Computed values

DFT-PBEsol gives Ti8FeCo3In4 (#1) (pressure: 8 GPa) an electronic density of states near the Fermi level (within about 0.4 eV) of 0.890 states/eV per atom. DFT-PBEsol predicts that M'-lutetium tantalate (#13) (+1.5% equibiaxial strain in (010)) has an effective mass of electrons of 1.90 m0. MGGAC gives orthorhombic cesium lead bromide (uniaxially strained by -2.4% along [010], zero transverse strain) a 50th-percentile optical transition energy of 7.170 eV. PET-OMat-S (machine-learned potential) gives Ga2AlP3 (#8) (Cm configuration, 39% heteroatomic pairs) a formation enthalpy of -0.48 eV/atom. SCAN+rVV10 gives Sn3S4Te2 (#156) a formation enthalpy of -0.07 eV/atom. DFT-HSE06 predicts that W5Rh (P4/mmm) (remark: doubtful: it includes the strain energy of another functional's geometry) has a formation enthalpy of 0.17 eV/atom. OFR2 gives Mg2Al (#15) a formation enthalpy of 0.03 eV/atom. SevenNet-l3i5+D3(BJ) (machine-learned potential) gives AuAgF6 (#147) (remark: doubtful: it relaxed to a cell whose proportions differ from the given one's by over 8%) a formation enthalpy of -1.00 eV/atom. DFT (LDA) predicts that FeTlO3 (#148) has a largest local spin magnetic moment μ_spin of 1.946 μ_B. DFT (LDA) predicts that Ba2CoPO6 (Fm-3m) (spins alternating (111) planes) has an electronic density of states near the Fermi level (within about 0.4 eV) of 0.451 states/eV per atom and a largest local spin magnetic moment μ_spin of 2.669 μ_B. DFT-HSE06 predicts that D03 triiron aluminide ((111) biaxial strain, ε_∥ = +2%, ε_⊥ = 0) has an electronic density of states near the Fermi level (within about 0.2 eV) of 0.444 states/eV per atom, a spin polarization around the Fermi energy of -45.53 % and a largest local spin magnetic moment μ_spin of 2.891 μ_B. As measured, unstrained Fe3Al (D03, Fm-3m) has an ordered moment of 2.14 μB (for Fe, the other Fe site, not Fe1). DFT-PBEsol predicts that NaGaCr2O8 (#12) (+1.2% equibiaxial strain in (100)) has a volume of 13.5 Å³ per atom. DFT-PBEsol predicts that KHgH3 (Pm-3m) has an electronic density of states near the Fermi level (within about 0.2 eV) of 0.116 states/eV per atom, a G_VRH of 21.43 GPa, a VRH Young's modulus of 55.90 GPa, a C11 of 67.28 GPa, a C12 of 37.88 GPa and a C44 of 27.58 GPa. PET-OMAD-S (machine-learned potential) predicts that Cs2NbI6 (Fm-3m) has an isotropic aggregate V_P of 2.033 km/s, a v_t (polycrystal) of 1.171 km/s and an elastic-constant Debye temperature T_D of 113.1 K. EAM (force field) gives CoNiCuAl2 (#156) a G_VRH of 20.98 GPa, a VRH Young's modulus of 58.97 GPa, a C11 of 131.5 GPa, a C12 of 104.9 GPa, a C13 of 71.47 GPa and a C33 of 175.6 GPa. PET-MAD-S 1.6 (machine-learned potential) predicts that GaAl2B2P5 (#160) has a formation enthalpy of -0.35 eV/atom.